Calculated properties

LDA predicts that B1 InP (-2.25% [111] uniaxial strain) has an average DOS within approximately ±0.2 eV of the Fermi level of 0.541 states/eV per atom, a mean carrier speed at the Fermi energy of 7.514 10⁵ m/s, a ΔE vs. the undeformed cell of 3.080 meV per atom and a σ_uniaxial (tensile > 0) of -2.154 GPa.
LDA gives Sn₆PbSi₃ (R3m) (same cell size and shape as Sn₆GeSi₃) an average DOS within approximately ±0.2 eV of the Fermi level of 0.193 states/eV per atom.
HSE03 gives Lu₂PdAg (P4/mmm) an average DOS within approximately ±0.2 eV of the Fermi level of 0.467 states/eV per atom, a polycrystalline shear modulus in the Voigt-Reuss-Hill approximation of 35.73 GPa, a Hill-averaged Young's modulus of 93.82 GPa, an elastic stiffness c11 of 140.1 GPa, an elastic stiffness c12 of 53.54 GPa and an elastic stiffness c13 of 62.62 GPa.
GGA-PBEsol predicts that MgGe₂ (R3̄m) has an average DOS within approximately ±0.2 eV of the Fermi level of 0.265 states/eV per atom, a mean carrier speed at the Fermi energy of 7.922 10⁵ m/s, a polycrystalline shear modulus in the Voigt-Reuss-Hill approximation of 28.51 GPa, a Hill-averaged Young's modulus of 73.16 GPa, an elastic stiffness c11 of 103.4 GPa and an elastic stiffness c12 of 32.49 GPa.
LDA gives ZnNi₂In (P6₃/mmc) an average DOS within approximately ±0.2 eV of the Fermi level of 0.562 states/eV per atom.
LDA gives CuTiP₂ (P4/nmm) (remark: doubtful: the average over energy may be far from the value at the Fermi level itself, and can even change the other way) an average DOS within approximately ±0.2 eV of the Fermi level of 0.350 states/eV per atom.
r²SCAN+SOC predicts that Zr₄CuZn (P4/mmm) (same cell size and shape as Ti₄CuZn) has an average DOS within approximately ±0.2 eV of the Fermi level of 0.752 states/eV per atom.
optB88-vdW gives WRh (Pmma) ((010) in-plane biaxial strain of +1.2%) an average DOS within approximately ±0.2 eV of the Fermi level of 0.751 states/eV per atom and a mean carrier speed at the Fermi energy of 5.189 10⁵ m/s.